DFT-r2SCAN run on Sc₃Mg₂Cu (P4/mmm, tetragonal) finished: average volume per atom = 21.4 A^3/atom
DFT-r2SCAN run on Ba₂CaPuO₆ (C2/m, monoclinic) finished: average volume per atom = 16.1 A^3/atom